Simulation summary

A C atom (in C7H9Ru; bonded to 3 H and C) of the adsorbed product of the step Ru(EtCp)2 → Ru(EtCp)* + EtCp* on bare (0001)-oriented ruthenium surface (coverage = 0.99/nm2) was studied in r2SCAN on r2SCAN+rVV10 geometries (remark: the product may have lower forms), where its C Bader charge (ground state) equals 0.00 e, its Bader atomic charge q(C) in the core-hole final state, hole charge counted equals -1.12 e and its increase in the adsorbate's Bader electron population with the core hole (an overestimate of the charge transfer) equals 0.63.
A C atom (in C3H7O2V; bonded to H, O and 2 C) of the adsorbed product of the step O-H* + O-VO(OiPr)2* → (O)2VO(OiPr)* + iPrOH (earlier: VO(OiPr)3 binds at O-H and loses OiPr as iPrOH) on amorphous SiO2 bearing 4.1 OH groups per square nanometer (coverage = 0.69/nm2) was studied in r2SCAN on r2SCAN+rVV10 geometries (remark: one small patch, and a learned potential made the glass; the surface is metastable, as it has a lower form; the product may have lower forms), where its C Bader charge (ground state) equals 0.43 e, its Bader atomic charge q(C) in the core-hole final state, hole charge counted equals -0.57 e and its increase in the adsorbate's Bader electron population with the core hole (an overestimate of the charge transfer) equals 0.19.
A Ca–C defect pair (Ca_Hf–C_O) in monoclinic HfO2 in P21/c (charge +2, on the O site with 3 Hf at 2.04 to 2.14 Å, atom: C with 2 O at 1.30 to 1.34 Å, 3 Hf at 2.45 to 2.78 Å and 1 Ca at 2.52 Å, part of the defect) was studied in r²SCAN, where its net Bader charge on C in the ground state equals 1.07 e.
A C atom (bonded to H, 2 C and Ir; one of 5 alike) of intact adsorbed (1,5-cyclooctadiene)(ethylcyclopentadienyl)iridium on bare (111)-oriented iridium surface (coverage = 0.63/nm2) was studied in r2SCAN on r2SCAN+rVV10 geometries (remark: partly dissociated, with a bond stretched by over 18%), where its C Bader charge (ground state) equals -0.15 e, its Bader atomic charge q(C) in the core-hole final state, hole charge counted equals -1.16 e, its increase in the adsorbate's Bader electron population with the core hole (an overestimate of the charge transfer) equals 0.78 and its CLS_max − CLS_min for C 1s over like atoms (initial state) equals 0.46 eV.